First-principles data

## cubic ZrN in Fm-3m, cubic, under a constant hydrostatic pressure of 4 GPa, in tension along [111], other stresses relaxed, stress and strain counted from the hydrostatic state
r2SCAN results
strain enthalpy (at 15% tensile strain): 264.0 meV/atom
strain enthalpy (at 17.5% tensile strain): 355.7 meV/atom
strain enthalpy (at 20% tensile strain): 459.3 meV/atom